At the GGA-PBEsol level, IrTlS2 in No. 166 shows a formation energy of -0.38 eV/atom.
At the MACE-MPA-0 (machine-learned potential) level, TiNbTa in No. 74 shows a formation energy of 0.18 eV/atom.
At the PET-OMat-S (machine-learned potential) level, Ti4InSiN2 in P-6m2 shows a formation energy of -1.17 eV/atom.
At the r²SCAN level, alpha-W2C in No. 164 shows a formation energy of 0.03 eV/atom. Experimentally, it has a formation enthalpy of -26.4 kJ/mol (298 K).
At the rVV10 level, Zr2HfSe6 in No. 162 shows a formation energy of -1.30 eV/atom.
According to GGA-PBEsol, CdRbAs in No. 129 has a formation energy of -0.40 eV/atom.
At the optB88-vdW level, Rh3Ti2Mg in No. 123 shows a formation energy of -0.79 eV/atom.
According to r²SCAN+D3(BJ), Zr2SSeTe2 in No. 156 has a formation energy of -1.38 eV/atom.
According to vdW-DF-cx, Cu3FeC6N6 in No. 162 (remark: doubtful: it includes the strain energy of another functional's geometry) has a formation energy of 0.34 eV/atom.
According to GGA-PBEsol, Ga3InN3As in No. 8 has a formation energy of -0.21 eV/atom.
According to HSE06, MoWV4 in F-43m has a formation energy of -0.06 eV/atom.
According to LDA, SnTi2Te6 in P-31m has a formation energy of -0.47 eV/atom.
At the r²SCAN+SOC level, ZnCuCa in No. 74 shows a formation energy of -0.17 eV/atom.
According to r²SCAN, AlGaSrTe2S2 in No. 30 has a formation energy of -1.20 eV/atom.
According to HSE06, AgLi in No. 166 (remark: doubtful: it includes the strain energy of another functional's geometry) has a formation energy of -0.13 eV/atom.
At the HSE06 level, IrMo5 in No. 65 shows a formation energy of 0.10 eV/atom.
At the rVV10 level, AuZrCl6 in No. 2 shows a formation energy of -1.35 eV/atom.
At the RPA@r²SCAN level, GaInLa2O6 in No. 148 shows a formation energy of -2.84 eV/atom.
At the r²SCAN level, SnAg2Au in No. 123 shows a formation energy of -0.01 eV/atom.
According to PBEsol+SOC, Fr2AgInCl6 in Fm-3m (remark: doubtful: it includes the strain energy of another functional's geometry) has a formation energy of -1.40 eV/atom.
According to r²SCAN+D3(BJ)-ATM, Ca3SrTe4 in No. 65 has a formation energy of -1.97 eV/atom.
According to mBEEF, Au2InSb in No. 166 has a formation energy of -0.19 eV/atom.
According to GGA-PBEsol, NbPtAl2 in P4/mmm has a formation energy of -0.64 eV/atom.
At the r²SCAN level, Mo2TaCN2 in No. 8 shows a formation energy of -0.66 eV/atom.
According to optB88-vdW, Al2PtNi in No. 123 has a formation energy of -0.79 eV/atom.
According to r²SCAN, kesterite CdCu2GeSe4 in No. 82 has a formation energy of -0.40 eV/atom.
According to GGA-PBEsol, CuLi5O4 in No. 12 has a formation energy of -1.61 eV/atom.
At the HSE06 level, MnLaGe in No. 129 (remark: doubtful) shows a formation energy of -0.66 eV/atom.
At the GGA-PBEsol level, Zr2BTe in P63/mmc shows a formation energy of -0.88 eV/atom.
At the r²SCAN level, BiCu2LaO2Se2 in No. 99 shows a formation energy of -1.46 eV/atom.
According to BEEF-vdW, HgCdSeTe in No. 6 has a formation energy of -0.28 eV/atom.
At the GGA-PBEsol level, CdHg2MgS4 in Cm shows a formation energy of -0.61 eV/atom.